At the HSE06 on r2SCAN geometries level, a Zn atom (neighbours O at 1.91, 1.98, 2.00 and 2.04 Å; nearest metal Zn at 2.73 Å; 3.41 Å from the defect) at interstitial H (charge 0; as H on metal; nearest metals Zn at 1.7 Å, Ga at 1.9 Å, Ga at 2.7 Å, Zn at 2.9 Å and Ga at 2.9 Å) in amorphous Ga-Zn mixed oxide with a molar Ga-to-Zn ratio of 1:2 (remark: a learned potential made the glass; the structure isn't a minimum in HSE06; the isotropic part lacks core polarization; this form is never the stable one in HSE06) shows an A_iso(⁶⁷Zn) of -5.5 MHz, a principal ⁶⁷Zn hyperfine coupling constant of smallest magnitude of -4.8 MHz, a principal ⁶⁷Zn hyperfine coupling constant of intermediate magnitude of -5.6 MHz and a principal ⁶⁷Zn hyperfine coupling constant of largest magnitude of -6.2 MHz.

At the r²SCAN level, a Zn atom (neighbours O at 1.95, 1.98, 2.04 and 2.10 Å; nearest metal Zn at 2.85 Å; 3.1 Å from the defect) at an O vacancy holding one H (charge 0; as H on metal; the missing O was bonded to 1 In and 2 Zn; nearest metals In at 1.6 Å, Zn at 2.2 Å, Zn at 2.4 Å, Zn at 3.1 Å and Ga at 3.4 Å) in amorphous indium gallium zinc oxide with an atomic ratio of In:Ga:Zn = 1:1:2 (remark: not checked against measurements; a learned potential made the glass; it may ionize in a larger cell; the isotropic part lacks core polarization; this form is never the stable one in HSE06) shows an A_iso(⁶⁷Zn) of 6.3 MHz, a principal ⁶⁷Zn hyperfine coupling constant of smallest magnitude of 6.1 MHz, a principal ⁶⁷Zn hyperfine coupling constant of intermediate magnitude of 6.2 MHz and a principal ⁶⁷Zn hyperfine coupling constant of largest magnitude of 6.6 MHz.

According to LAK on r2SCAN geometries, a Zn atom (neighbours O at 1.91, 2.10, 2.13, 2.16 and 2.18 Å; nearest metal Ga at 2.81 Å; 2.59 Å from the defect) at interstitial H (charge 0; as H on metal; nearest metals Zn at 2.0 Å, Ga at 2.3 Å, Ga at 2.5 Å, Zn at 2.6 Å and Zn at 2.7 Å) in amorphous InGaZnO4 (remark: a learned potential made the glass; the structure isn't a minimum in HSE06; the isotropic part lacks core polarization; this form is never the stable one in HSE06) has an A_iso(⁶⁷Zn) of -9.2 MHz, a principal ⁶⁷Zn hyperfine coupling constant of smallest magnitude of -8.6 MHz, a principal ⁶⁷Zn hyperfine coupling constant of intermediate magnitude of -9.1 MHz and a principal ⁶⁷Zn hyperfine coupling constant of largest magnitude of -9.9 MHz.

According to LAK on r2SCAN geometries, a Zn atom (neighbours O at 1.95, 2.00, 2.02 and 2.10 Å; nearest metal Ga at 2.61 Å; 1.98 Å from the defect) at an O vacancy (charge +1; the missing O was bonded to 1 Ga and 3 Zn; nearest metals Ga at 1.6 Å, Zn at 2.0 Å, Zn at 2.0 Å, Zn at 2.6 Å and Zn at 3.5 Å) in amorphous In-Ga-Zn oxide (In:Ga:Zn = 1:3:6) (remark: not checked against measurements; a learned potential made the glass; the isotropic part lacks core polarization; this form is never the stable one in HSE06) has an A_iso(⁶⁷Zn) of -10.2 MHz, a principal ⁶⁷Zn hyperfine coupling constant of smallest magnitude of -8.7 MHz, a principal ⁶⁷Zn hyperfine coupling constant of intermediate magnitude of -10.5 MHz and a principal ⁶⁷Zn hyperfine coupling constant of largest magnitude of -11.3 MHz.

At the HSE06 on r2SCAN geometries level, a Zn atom (neighbours O at 2.01, 2.06 and 2.11 Å; nearest metal Zn at 2.92 Å; 2.1 Å from the defect) with the most spin in its sphere at an O vacancy (charge +1; the missing O was bonded to 4 Zn; nearest metals Zn at 1.8 Å, Zn at 2.1 Å, Zn at 2.3 Å, Zn at 2.5 Å and Zn at 3.4 Å) in amorphous Ga-Zn oxide (Ga:Zn = 1:5) (remark: not checked against measurements; a learned potential made the glass; the isotropic part lacks core polarization; this form is never the stable one in HSE06) shows an A_iso(⁶⁷Zn) of 319 MHz, a principal ⁶⁷Zn hyperfine coupling constant of smallest magnitude of 309 MHz, a principal ⁶⁷Zn hyperfine coupling constant of intermediate magnitude of 313 MHz and a principal ⁶⁷Zn hyperfine coupling constant of largest magnitude of 334 MHz.

At the r²SCAN level, the metal with the most spin at an O vacancy (charge +1) in amorphous In-Zn mixed oxide with a molar In-to-Zn ratio of 1:5 (remark: not checked against measurements; a learned potential made the glass; the isotropic part lacks core polarization; such forms are almost never the stable ones; most sites may ionize in a larger cell) shows an isotropic ⁶⁷Zn hyperfine coupling (mean over 6 sites where that is Zn) of 202 MHz, an isotropic ⁶⁷Zn hyperfine coupling (lowest of 6 sites where that is Zn) of 108 MHz, an isotropic ⁶⁷Zn hyperfine coupling (highest of 6 sites where that is Zn) of 321 MHz and a scatter (1σ) of the isotropic ⁶⁷Zn hyperfine coupling (over 6 sites where that is Zn) of 90 MHz.

According to HSE06 on r2SCAN geometries, a Zn atom (neighbours O at 1.94, 1.99 and 2.09 Å; H at 1.80 and 1.95 Å; nearest metal Zn at 2.96 Å; 1.8 Å from the defect) at an O vacancy holding two H (charge +1; as two H on metals; the missing O was bonded to 2 In and 2 Zn; nearest metals Zn at 2.0 Å, In at 2.0 Å, Zn at 2.2 Å, In at 2.9 Å and Ga at 3.0 Å) in amorphous indium gallium zinc oxide with an atomic ratio of In:Ga:Zn = 1:1:4 (remark: a learned potential made the glass; the structure isn't a minimum in HSE06; the isotropic part lacks core polarization; this form is never the stable one in HSE06) has an A_iso(⁶⁷Zn) of -35.9 MHz, a principal ⁶⁷Zn hyperfine coupling constant of smallest magnitude of -25.1 MHz, a principal ⁶⁷Zn hyperfine coupling constant of intermediate magnitude of -36.0 MHz and a principal ⁶⁷Zn hyperfine coupling constant of largest magnitude of -46.7 MHz.

According to LAK on r2SCAN geometries, a Zn atom (neighbours O at 1.95, 1.98 and 2.01 Å; nearest metal Zn at 2.88 Å; 1.91 Å from the defect) with the most spin in its sphere at an O vacancy (charge +1; the missing O was bonded to 4 Zn; nearest metals Zn at 1.9 Å, Zn at 2.1 Å, Zn at 2.3 Å, Zn at 2.4 Å and Zn at 3.4 Å) in amorphous In-Zn mixed oxide with a molar In-to-Zn ratio of 1:3 (remark: not checked against measurements; a learned potential made the glass; the structure isn't a minimum in HSE06; it may ionize in a larger cell; the isotropic part lacks core polarization; this form is never the stable one in HSE06) has an A_iso(⁶⁷Zn) of 270 MHz, a principal ⁶⁷Zn hyperfine coupling constant of smallest magnitude of 260 MHz, a principal ⁶⁷Zn hyperfine coupling constant of intermediate magnitude of 262 MHz and a principal ⁶⁷Zn hyperfine coupling constant of largest magnitude of 287 MHz.